mBEEF gives RbAlC$_{2}$O$_{6}$ [R$\bar{3}$, #148] (remark: doubtful) a hole mass (harmonic mean over directions) of 4.950 m_e. DFT (PBEsol) predicts that YBiCu2O4 [P-6m2] (2 + 2 superlattice) has a hole mass (harmonic mean over directions) of 2.507 m_e and a median energy of the optical transitions of 4.914 eV. r2SCAN meta-GGA gives MgB$_{2}$SiN$_{4}$ [I$\bar{4}$2m, #121] (remark: doubtful) a hole mass (harmonic mean over directions) of 1.734 m_e. DFT (PBEsol) gives NaBiSeTe [R3m] (remark: doubtful) a hole mass (harmonic mean over directions) of 0.550 m_e. r2SCAN meta-GGA predicts that CsScS$_{2}$ [R$\bar{3}$m, #166] has a hole mass (harmonic mean over directions) of 0.540 m_e. LAK gives SnZn$_{3}$Se$_{2}$Te$_{2}$ [Amm2, #38] a hole mass (harmonic mean over directions) of 0.569 m_e. BEEF-vdW gives Na$_{2}$MgCdAs$_{2}$ [P$\bar{4}$m2, #115] (remark: doubtful: the gap is so narrow that the bands may be inverted) a hole mass (harmonic mean over directions) of 0.102 m_e. r2SCAN meta-GGA predicts that BaAg$_{2}$Br$_{8}$ [I422, #97] (remark: doubtful: it relaxed to a cell whose proportions differ from the given one's by over 8%) has a hole mass (harmonic mean over directions) of 2.881 m_e, a shear modulus (Hill average) of 3.45 GPa, a Young's modulus (Hill average) of 9.64 GPa, an elastic constant C11 of 23.78 GPa and an elastic constant C12 of 12.86 GPa.